{"compound": "CoSi(100) slab with one Ru atom substituted at the Si site 3.0 Å below its Co/Si-terminated surface", "method": "RPBE on rescaled rev-vdW-DF2 geometries", "remark": "the same calculation in rev-vdW-DF2 missed its lab check on pure metals", "impurity segregation energy, E(this site) − E(same site type 4.4 Å deep) [eV]": -0.08}
{"compound": "InP", "space_group": "F-43m", "system": "As on In's site at the coherent twin boundary on (111), a rotation twin, charge 0", "method": "HSE06 on r²SCAN geometries (VASP)", "remark": "not checked against measurements", "E_seg at the site nearest the fault plane, negative for binding [eV]": -0.017, "segregation energy at the lowest-energy site near the fault (negative = bound) [eV]": -0.050}
{"compound": "hexagonal silicon carbide", "space_group": "No. 186", "system": "substitutional Si on the C site at the (4,1) stacking fault on the (0001) plane, 4H stacking, Zhdanov indices ordered towards the Si face, total charge 0 e", "method": "HSE06 on r²SCAN geometries (VASP)", "remark": "not checked against measurements", "E_seg (site nearest the SF plane vs. bulk k site, negative = bound) [eV]": 0.018, "segregation energy at the most favorable site near the fault (relative to the bulk cubic site, negative if bound) [eV]": -0.004}
{"compound": "AlN", "space_group": "F-43m", "system": "Ge on Al's site at the intrinsic stacking fault on (111), charge +1", "method": "HSE06 on r²SCAN geometries (VASP)", "remark": "not checked against measurements; uncertain by about 0.02 eV from the potential step across the fault", "dopant segregation energy at the site closest to the fault plane, taken from the side of the polar fault with the lower dopant energy, negative values meaning segregation is favored [eV]": 0.302, "dopant segregation energy at the most favorable site near the fault, taken from the side of the polar fault with the lower dopant energy, negative values meaning segregation is favored [eV]": 0.083}
{"compound": "hexagonal ruthenium", "space_group": "No. 194", "system": "Sn replacing Ru at the coherent twin interface with (10-12) twin plane", "method": "RPBE on r²SCAN geometries", "remark": "not checked against measurements; the reference site may not be converged", "segregation energy at the smaller site in the fault plane (negative = bound) [eV]": -0.053, "segregation energy at the lowest-energy site near the fault (negative = bound) [eV]": -0.476}
{"compound": "cubic copper", "space_group": "No. 225", "system": "Cu-site Cl at the (111) ISF", "method": "r2SCAN", "remark": "not checked against measurements", "E_seg at the site nearest the fault plane, negative for binding [eV]": -0.130}
{"compound": "Rh", "space_group": "Fm-3m", "system": "interstitial He at the intrinsic stacking fault on (111)", "method": "RPBE on r²SCAN geometries", "remark": "not checked against measurements", "E_seg at the most favorable fault site, negative for attraction to the fault [eV]": -0.167}
{"compound": "cubic silicon", "space_group": "No. 227", "system": "substitutional S on the Si site at the (111) extrinsic stacking fault, charge state 0", "method": "HSE06 on r²SCAN geometries (VASP)", "remark": "not checked against measurements", "E_seg at the site nearest the fault plane, negative for binding [eV]": -0.105, "segregation energy at the lowest-energy site near the fault (negative = bound) [eV]": -0.123}
{"compound": "hexagonal gallium nitride", "space_group": "No. 186", "system": "Ti substituting for Ga at the I2 intrinsic stacking fault on (0001), charge state +1", "method": "HSE06 on r²SCAN geometries", "remark": "not checked against measurements", "dopant segregation energy at the site closest to the fault plane, taken from the side of the polar fault with the lower dopant energy, negative values meaning segregation is favored [eV]": 0.152, "dopant segregation energy at the most favorable site near the fault, taken from the side of the polar fault with the lower dopant energy, negative values meaning segregation is favored [eV]": 0.000}
{"compound": "cubic indium arsenide", "space_group": "No. 216", "system": "In-site Be at the (111) ISF, charge state -1", "method": "PBEsol on rescaled r²SCAN geometries (VASP)", "remark": "not checked against measurements; uncertain by about 0.005 eV from the potential step across the fault", "dopant segregation energy at the site closest to the fault plane, taken from the side of the polar fault with the lower dopant energy, negative values meaning segregation is favored [eV]": 0.049, "dopant segregation energy at the most favorable site near the fault, taken from the side of the polar fault with the lower dopant energy, negative values meaning segregation is favored [eV]": 0.025}
{"compound": "Mg in place of one Mo atom 3.0 Å below the Mo(100) surface", "method": "rev-vdW-DF2", "remark": "this method missed its lab check on pure metals; reference state: run without spin, though it may be magnetic", "impurity segregation energy, E(this site) − E(same site type 4.6 Å deep) [eV]": -0.57}
{"compound": "cubic gold", "space_group": "No. 225", "system": "Mo replacing Au at the coherent twin interface with (111) twin plane", "method": "RPBE on r²SCAN geometries", "remark": "not checked against measurements", "E_seg at the site nearest the fault plane, negative for binding [eV]": 0.061, "segregation energy at the lowest-energy site near the fault (negative = bound) [eV]": 0.022}
{"compound": "cubic iridium", "space_group": "No. 225", "system": "substitutional V on the Ir site at the maximum of the generalized stacking fault energy (GSFE) curve for 1/6[11-2] slip on the (111) plane", "method": "PBEsol on r²SCAN geometries", "remark": "not checked against measurements", "E_seg at the site nearest the fault plane, negative for binding [eV]": 0.097, "segregation energy at the lowest-energy site near the fault (negative = bound) [eV]": -0.149}
{"compound": "cubic gallium phosphide", "space_group": "No. 216", "system": "Na occupying an interstitial site at an APB on the (110) plane, laterally displaced from the ideal structure, net charge +1 e (e > 0)", "method": "r²SCAN (VASP)", "remark": "not checked against measurements", "E_seg at the most favorable fault site, negative for attraction to the fault [eV]": -0.030, "segregation energy at the lowest-energy site near the fault (negative = bound) [eV]": -0.103}
{"compound": "Al", "space_group": "Fm-3m", "system": "In on Al's site at the intrinsic stacking fault on (111)", "method": "PBEsol on rescaled r²SCAN geometries (VASP)", "remark": "not checked against measurements", "E_seg at the site nearest the fault plane, negative for binding [eV]": -0.052}
{"compound": "W filling a single Ni vacancy 0.7 Å beneath the δ-Ni₂Si(100) surface with Ni termination", "system": "crystal axes b, a, c in order of increasing length", "method": "BEEF-vdW on rescaled rev-vdW-DF2 geometries", "remark": "the same calculation in rev-vdW-DF2 missed its lab check on pure metals", "impurity segregation energy, E(this site) − E(same site type 3.8 Å deep) [eV]": 0.54}